Simulation summary

We ran PET-OMat-S (machine-learned potential) on MnCoNi<sub>4</sub> (space group Pmm2) (P = 5 GPa) and found that its lowest zone-centre optic mode frequency (negative when imaginary) is 112.9 cm^-1. When Rb<sub>2</sub>CaMgBi<sub>2</sub> (space group P-4m2) is calculated with PET-OMat-S (machine-learned potential), the mean atomic volume is 40.4 Å³/atom.